Calculated properties

Within TASK on r2SCAN geometries, Sb-doped Si3Ge (P-4m2, 0.521% of Si sites substituted, 1.9×10²⁰ cm⁻³) (ordered (non-random) alloy, ordered array of neutral dopants, site adjacent to 2 Si and 2 Ge atoms, undoped-host r2SCAN cell, site point group C2v, SOC off) (remark: not checked against measurements; another form is close in energy, and other methods may prefer it) is found to have a host-core-aligned shift of the valence band maximum (VBM) with doping of -0.010 eV, a Bloch character retained by the valence band edge of 99 %, a Sb contribution to the valence band maximum of 0.5 %, a doping-induced conduction band edge shift (aligned at the host cores) of -0.032 eV, a retained spectral weight at the conduction band minimum (CBM) of 100 % and a percentage contribution of antimony to the conduction band minimum (CBM) of 1.1 %.
Within DFT-r2SCAN, BN in the cubic F-43m structure with 1.56% of the N atoms replaced by C (1.3×10²¹ cm⁻³) (ordered doping, neutral 3m-symmetry centers, lattice parameters constrained to undoped r2SCAN values, excluding spin-orbit coupling) (remark: not checked against measurements; another form is close in energy, and other methods may prefer it) is found to have a host-core-aligned shift of the valence band maximum (VBM) with doping of 0.093 eV, a Bloch character retained by the valence band edge of 80 %, a C contribution to the valence band maximum of 6.3 %, a minority-spin VBM minus majority-spin VBM of -0.106 eV, a doping-induced conduction band edge shift (aligned at the host cores) of 0.041 eV and a retained spectral weight at the conduction band minimum (CBM) of 100 %.